Q: What does r2SCAN+rVV10//rev-vdW-DF2 give for the reaction H2O* → OH* + H* on Ir(111) (remark: the same calculation in rev-vdW-DF2 missed its lab check)?
A: The forward barrier Ea,fwd, referenced to the adsorbed reactant is 0.86 eV and the saddle-point energy with respect to the gaseous reactant is 0.16 eV.

Task: estimate the RPBE//rev-vdW-DF2 result for bond scission in SiH2N(CH3)2* yielding SiHN(CH3)2* + H* on hexagonal MoSi2(10-11) terminated by Si atoms (remark: the surface itself rearranges).
Answer: forward barrier Ea,fwd, referenced to the adsorbed reactant 0.03 eV